Computed values

At the PBE0-D3(BJ) level, gaseous Ga(guan) (guan: N,N'-diisopropyl-2-dimethylamidoguanidinato) shows a Ga-N distance (centre to ligand) of 2.114 Å, an intrinsic atomic orbital charge on the central Ga of 0.25 e and a Bader charge on the central Ga of 0.61 e.
At the ωB97X-D3(BJ) level, gaseous Ga(NH2)2 (name: diamidogallium) shows a Ga-N distance (center to ligand) of 1.848 Å and a N-Ga-N angle of 115 degrees.
At the B3LYP-D4/C-PCM level, the intermediate state in Ga-N bond cleavage by HF(aq) in GaN modeled as the cluster Ga(OH)₂(H₂O)-NHGa(OH)₂(H₂O) (3 further explicit waters, etchant at 1 mol/L, a path on which the metal first binds the new group; at this point: with the bond whole and a new group other than water on the metal) shows a Ga-N distance (bond to the leaving group) of 1.971 Å, a Ga-F distance (new bond) of 1.906 Å and an angle between the new bond and the bond to the leaving group of 94 degrees.
According to PBE0-D3(BJ), gaseous Ga(nacnac) (nacnac: N,N'-dimethyl-2,4-pentanediiminato) has a Ga-N distance (centre to ligand) of 2.043 Å, an intrinsic atomic orbital charge on the central Ga of 0.20 e and a Bader charge on the central Ga of 0.59 e.
According to B3LYP-D4/C-PCM, the first transition state in the aqueous cleavage of the Ga-N bond of Ga(OH)2(H2O)-NH2 (a cluster model of GaN) by HBr (3 further explicit waters, etchant at 1 mol/L, its parts already together, a path on which the metal first binds the new group; at this point: Ga-Br forms) has a Ga-N distance (bond to the leaving group) of 2.030 Å, a magnitude of the imaginary frequency of 54 cm-1, a Ga-Br distance (forming bond) of 3.043 Å and an angle between the forming bond and the bond to the leaving group of 177 degrees.